Calculated properties

Within PBEsol, Ta₃Si₃C₅ (space group Cm, #8) is found to have a density of states within about 0.4 eV of the Fermi level of 0.186 states/eV per atom.